At the DFT (r2SCAN) level, Ga₈Ho₃Rh₃ (Immm) shows an occupation n_5d per Ho atom of 2.1, a centre of gravity of the occupied Ho 5d states with respect to the Fermi energy of -2.69 eV, an occupation n_4d per Rh atom of 8.4, a centre of gravity of the occupied Rh 4d states with respect to the Fermi energy of -2.63 eV, an occupation n_4s per Ga atom of 1.0 and a centre of gravity of the occupied Ga 4s states with respect to the Fermi energy of -6.99 eV. According to DFT (r2SCAN), Al₂Ni₃Pt₄ (C2/m) has an occupation n_3d per Ni atom of 8.8, a centre of gravity of the occupied Ni 3d states with respect to the Fermi energy of -1.86 eV, an occupation n_5d per Pt atom of 9.0, a centre of gravity of the occupied Pt 5d states with respect to the Fermi energy of -3.95 eV, an occupation n_3p per Al atom of 2.3 and a centre of gravity of the occupied Al 3p states with respect to the Fermi energy of -4.71 eV. According to DFT (r2SCAN), B₆TaY₂ (P6/mmm) has an occupation n_4d per Y atom of 2.1, a centre of gravity of the occupied Y 4d states with respect to the Fermi energy of -3.45 eV, an occupation n_5d per Ta atom of 3.7, a centre of gravity of the occupied Ta 5d states with respect to the Fermi energy of -2.94 eV, an occupation n_2p per B atom of 2.4 and a centre of gravity of the occupied B 2p states with respect to the Fermi energy of -3.98 eV. According to DFT (r2SCAN), AuNSc₄Si (Cmcm) has an occupation n_3d per Sc atom of 1.8, a centre of gravity of the occupied Sc 3d states with respect to the Fermi energy of -2.31 eV, an occupation n_5d per Au atom of 9.5, a centre of gravity of the occupied Au 5d states with respect to the Fermi energy of -5.22 eV, an occupation n_3p per Si atom of 3.5 and a centre of gravity of the occupied Si 3p states with respect to the Fermi energy of -2.16 eV. According to r²SCAN+rVV10, osmium(V) fluoride (P2₁/c) has an occupation n_5d per Os atom of 5.0, a centre of gravity of the occupied Os 5d states with respect to the top of the valence band of -4.44 eV, an occupation n_2p per F atom of 5.4 and a centre of gravity of the occupied F 2p states with respect to the top of the valence band of -4.32 eV. According to DFT (r2SCAN), Ba₄Sr₅ (I4/mmm) has an occupation n_5p per Ba atom of 6.0 and a centre of gravity of the occupied Ba 5p states with respect to the Fermi energy of -14.70 eV. According to DFT (r2SCAN), GdMgAg (P-62m) has an occupation n_5d per Gd atom of 2.4, a centre of gravity of the occupied Gd 5d states with respect to the Fermi energy of -1.60 eV, an occupation n_4f per Gd atom of 7.0, a centre of gravity of the occupied Gd 4f states with respect to the Fermi energy of -5.86 eV, an occupation n_4d per Ag atom of 9.8 and a centre of gravity of the occupied Ag 4d states with respect to the Fermi energy of -5.31 eV. According to r²SCAN+rVV10, rubidium germanium triiodide (Pnma) has an occupation n_4p per Rb atom of 6.0, a centre of gravity of the occupied Rb 4p states with respect to the top of the valence band of -10.54 eV, an occupation n_4s per Ge atom of 2.0, a centre of gravity of the occupied Ge 4s states with respect to the top of the valence band of -6.47 eV, an occupation n_4p per Ge atom of 1.9 and an occupation n_5p per I atom of 5.3. According to r²SCAN+rVV10, Pr3Au3Sb4 (I-43d) has an occupation n_5p per Sb atom of 3.7 and a centre of gravity of the occupied Sb 5p states with respect to the top of the valence band of -2.44 eV. At the r²SCAN+rVV10 level, LaMg₅Sb₄ (P-3m1) shows an occupation n_5d per La atom of 2.3, a centre of gravity of the occupied La 5d states with respect to the Fermi energy of -2.85 eV, an occupation n_4f per La atom of 0.2, a centre of gravity of the occupied La 4f states with respect to the Fermi energy of -2.26 eV, an occupation n_5s per Sb atom of 1.7 and a centre of gravity of the occupied Sb 5s states with respect to the Fermi energy of -10.28 eV. At the DFT (r2SCAN) level, MgNiRuSn (F-43m) shows an occupation n_5p per Sn atom of 3.1 and a centre of gravity of the occupied Sn 5p states with respect to the Fermi energy of -4.28 eV. At the DFT (r2SCAN) level, PaFe4P12 (Im-3) shows an occupation n_6d per Pa atom of 2.9, a centre of gravity of the occupied Pa 6d states with respect to the top of the valence band of -6.12 eV, an occupation n_5f per Pa atom of 2.1, a centre of gravity of the occupied Pa 5f states with respect to the top of the valence band of -1.67 eV, an occupation n_3d per Fe atom of 7.1 and a centre of gravity of the occupied Fe 3d states with respect to the top of the valence band of -2.46 eV.